compound	symmetry	case	theory	remark	result
reaction Ru(CH2CHCHCH2)(PhEt)* → Ru(CH2CHCHCH2)* + PhEt* on Ru(0001) precovered with 0.6 PhEt per nm²	-	1.59 nm² cell, PhEt: ethylbenzene	rev-vdW-DF2	-	Ru-C bond length in the transition state (breaking bond) 2.55 Å; modulus of the imaginary harmonic frequency of the transition structure on a rigid slab 89 1/cm; Q_ads^TS (Bader, net) -0.50 e; zero-point energy contribution to the forward activation barrier -0.03 eV
hydroxylated monoclinic HfO₂ (1̄11) facet with 2.3 terminal OH and 2.3 μ-OH groups per nm²	-	C atom (in C4H10Al; bonded to 2 H, C and Al; C-C 1.54 Å, C-Al 1.97 Å) of the adsorbed product of the step O-H* + AlEt3 → O-AlEt2* + C2H6, surface concentration Γ = 0.76 nm⁻²	r2SCAN ΔSCF on r2SCAN+rVV10 geometries	not checked against measurements; the product may have lower forms	C 1s binding energy shift relative to C bonded to 2 H, C and Al in gas-phase triethylaluminum -1.07 eV; initial-state part of the C 1s shift (relative to C bonded to 2 H, C and Al in gaseous AlEt3) -0.23 eV; final-state (screening) part of the C 1s shift (relative to C bonded to 2 H, C and Al in gaseous AlEt3) -0.84 eV
gaseous W(OSiF(OSiH3)2)Cl4	-	-	ωB97M-V//ωB97X-D3(BJ)	-	ground-state spin multiplicity 2
quartz (SiO₂)	P3₂21, #154	Zr hopping between interstitial positions, path: the lowest for long-range travel along one line, charge +2	DFT (r2SCAN)	the supercell may bias an open shell's anisotropy; not checked against measurements	minimum eigenvalue of ΔPij = Pij(saddle) − ⟨Pij(ground state)⟩, averaged over orientations, P being the elastic dipole tensor (positive for expansion) -2.3 eV; ΔP2 (ΔP1 ≤ ΔP2 ≤ ΔP3), principal values of the saddle-point elastic dipole minus the orientation-averaged ground-state dipole, positive = expansive 1.3 eV; largest eigenvalue of ΔPij = Pij(saddle) − ⟨Pij(ground state)⟩ averaged over orientations (positive for lattice expansion) 5.4 eV
amorphous indium gallium zinc oxide with an atomic ratio of In:Ga:Zn = 1:1:2	-	H atom (neighbours Zn at 1.73 Å (which has 3 O), Zn at 1.96 Å (4 O); nearest O at 2.28 and 2.52 Å) at interstitial H (charge 0; as H on metal; nearest metals Zn at 1.7 Å, Zn at 2.0 Å, Ga at 2.6 Å, Ga at 3.3 Å and In at 3.3 Å)	HSE06 on r2SCAN geometries	a learned potential made the glass; the structure isn't a minimum in HSE06; this form is never the stable one in HSE06	isotropic ¹H HFCC 811 MHz; principal ¹H hyperfine coupling constant of least magnitude 809 MHz; ¹H hyperfine coupling tensor principal component (intermediate in magnitude) 810 MHz; principal ¹H hyperfine coupling constant of greatest magnitude 814 MHz
dissociation of adsorbed CH₃CH(CH)NC(CH₃)N into adsorbed CH₃CH(C)NC(CH₃)N and H on Co(0001)	-	-	harmonic transition-state theory on rev-vdW-DF2	this method missed its lab check on barriers	base-10 logarithm of the forward reaction rate constant in s⁻¹ at 200 °C 8.7; base-10 logarithm of the forward reaction rate constant in s⁻¹ at 300 °C 9.5; base-10 logarithm of the forward reaction rate constant in s⁻¹ at 400 °C 10.1; log10 of the reverse rate constant in s⁻¹ at 300 °C, per site at unit coverages 7.0
N on O's site in amorphous In-Ga-Zn oxide (In:Ga:Zn = 2:3:1)	-	at an O site originally bonded to Ga at 1.98 Å, In at 2.14 Å, In at 2.20 Å, In at 2.28 Å	hybrid DFT (HSE06)	a learned potential made the glass; not checked against measurements, and a related check on crystals missed; a single hole may be bound too weakly; one site in one model	effective Hubbard correlation energy U of the defect -1.26 eV
β-Si₃N₄(0001) surface with 6.0 Cl atoms and 6.0 NH groups per nm²	-	reaction Mo(CO)6 → Mo(CO)5* + CO, at a gas pressure of 10 Pa, in a 1.50 nm² simulation cell	transition-state theory on r2SCAN+rVV10	this method missed its lab check on sticking probabilities	log10 of the site-normalized net reaction rate in s⁻¹ at 150 °C, with competing channels neglected -14.1; log10 of the site-normalized net reaction rate in s⁻¹ at 250 °C, with competing channels neglected -11.2; log10 of the site-normalized net reaction rate in s⁻¹ at 350 °C, with competing channels neglected -9.3; log10 of the site-normalized net reaction rate in s⁻¹ at 450 °C, with competing channels neglected -7.9
non-crystalline In-Zn oxide of metal composition In:Zn = 1:5	-	O atom (neighbours Zn at 1.97 Å (which has 4 O), Zn at 1.98 Å (4 O), Zn at 2.00 Å (3 O), In at 2.14 Å (5 O); 3.66 Å from the defect) at an O vacancy (charge 0; the missing O was bonded to 1 In and 3 Zn; nearest metals Zn at 1.6 Å, Zn at 1.7 Å, In at 2.2 Å, Zn at 2.6 Å and Zn at 3.1 Å)	DFT (r2SCAN)	such values missed their lab check; a learned potential made the glass	¹⁷O quadrupolar coupling constant C_Q -3.13 MHz; ηQ 0.52
gaseous Te(NH2)2	-	name: diamidotellurium	ωB97M-V without VV10//ωB97X-D3(BJ)	-	dipole moment 2.05 D
In₂O₃ in the amorphous phase	-	O atom (bonded to 4 In at 2.17 to 2.36 Å), defect-free quenched configuration #4	DFT (r2SCAN)	such values missed their lab check; a learned potential made the glass	¹⁷O quadrupolar coupling constant C_Q 2.64 MHz; ηQ 0.28
neutral H atom interacting with a neutral Sn atom in vacuum	-	spin-polarized (unrestricted), lowest state found	scalar-relativistic r2SCAN	-	spin-squared expectation value ⟨S²⟩ at 1.2 Å 0.76; spin-squared expectation value ⟨S²⟩ at 1.3 Å 0.76; spin-squared expectation value ⟨S²⟩ at 1.4 Å 0.76
the reaction Cu(P(CH3)3)* → Cu* + P(CH3)3* on Cu(111)	-	-	harmonic transition-state theory on optB88-vdW//rev-vdW-DF2	the same calculation in rev-vdW-DF2 missed its lab check on barriers	base-10 logarithm of the forward reaction rate constant in s⁻¹ at 200 °C 5.0; base-10 logarithm of the forward reaction rate constant in s⁻¹ at 300 °C 6.3; base-10 logarithm of the forward reaction rate constant in s⁻¹ at 400 °C 7.2; log10 of the reverse rate constant in s⁻¹ at 300 °C, per site at unit coverages 8.0
TiF₄ on clean NiSi(010) (Pnma setting, b the shortest axis)	-	molecular adsorption, coverage 0.89 nm⁻²	r2SCAN+rVV10	not checked against measurements; partly dissociated, with a bond stretched by over 18%; the thin slab distorts; the surface is metastable, as it has a lower form	adsorption energy, negative when adsorption is favourable -1.80 eV
gaseous Ta(GeH3)Cl4	-	name: tetrachloro(germyl)tantalum	PBE0-D3(BJ)//ωB97X-D3(BJ)	not checked against measurements	vertical ionization potential 9.38 eV; AIE (cation rearranges) 8.09 eV; EA_vert 1.99 eV; EA (adiabatic) 2.36 eV; VDE (anion) 2.75 eV
reaction 2 Rh(C2H4)2Cp(g) + 9 AlH3(N(CH3)3)(g) → Rh2Al9(s) + 2 CpH(g) + 9 N(CH3)3(g) + 4 C2H4(g) + 25/2 H2(g)	-	-	r2SCAN+rVV10//rev-vdW-DF2	this method missed its lab check, putting depositions too far uphill	reaction energy without zero-point or thermal corrections -4.33 eV; Gibbs free energy of reaction at 200 °C and 1 bar partial pressure of each gas -14.84 eV; Gibbs free energy of reaction at 300 °C and 1 bar partial pressure of each gas -16.90 eV; Gibbs free energy of reaction at 400 °C and 1 bar partial pressure of each gas -18.96 eV